First-principles data

Formula & Symmetry & System & Functional & Remark & Result \\
\hline
monoclinic Ba2Ti2SnO8 & C2/m & - & SevenNet-0 (machine-learned potential) & - & E_form -2.75 eV/atom \\
monoclinic Pb2Sb2Te3S2 & Cm & - & HSE06 hybrid DFT & - & computed minimum direct band gap 0.572 eV \\
rhombohedral KBiHf2O6 & R3 & - & HSE06 hybrid DFT & doubtful: two programs disagree under PBEsol & νH 0.198; isotropic aggregate VP 4.965 km s⁻¹ \\
tetragonal V2MoGe2 & P4/mbm & - & r2SCAN meta-GGA & - & E_form -0.17 eV/atom \\
MgSc3N & Cmmm & - & BEEF-vdW & - & average volume per atom 18.7 Å3/atom \\
Hf2VNi3 & R-3m & - & r²SCAN+rVV10 & doubtful: it includes the strain energy of another functional's geometry & E_form -0.34 eV/atom \\
tetragonal Nb5Se4 & I4/m & biaxial ε∥ = +2%, (110) plane & WC & - & density of states N(E) averaged over approximately EF ± 0.2 eV 0.568 states/eV per atom \\
YScIn2N4 & I-4m2 & - & HSE06 hybrid DFT & - & E_form -0.85 eV/atom \\
IrPt2Cu3 & Pmmm & on the lattice of CoPt2Cu3 & r2SCAN meta-GGA & - & Debye temperature (elastic) 312.1 K \\
orthorhombic ZnPbP2 & Aem2 & - & DFT (PBEsol) & - & E_form 0.05 eV/atom \\
orthorhombic V4CuNi3 & Fmm2 & biaxial ε∥ = +1.5%, (001) plane & TM & - & density of states N(E) averaged over approximately EF ± 0.2 eV 1.186 states/eV per atom \\
tetragonal HfW2CrN2 & P4mm & - & HSE06 hybrid DFT & - & computed energy gap 0.00 eV \\